formula; symmetry; system; functional; remark; result
ordered Sc3AsSe0.5S1.5; C2; -; BEEF-vdW; -; "density of states N(E) averaged over approximately E_F ± 0.4 eV 0.490 states/eV per atom; mixing enthalpy with respect to Immm Sc3AsSe2 and Immm Sc3AsS2 1.713 meV per atom"
magnesium scandium selenide spinel; -; Mg(i)^{×}, relative to the pure elements, supercell of 28 atoms; r²SCAN; -; ΔE_f 0.96 eV
CuSn2; Fm-3m; (311) surface, 9.6 Å film; DFT-LDA; -; density of states N(E) averaged over approximately E_F ± 0.2 eV 0.443 states/eV per atom
Sc5PdNi4; P4/mmm; (110)-oriented surface, film 4.5 angstroms in thickness; r²SCAN+rVV10; doubtful: it includes the strain energy of another functional's geometry; surface formation energy 1.49 J/m^2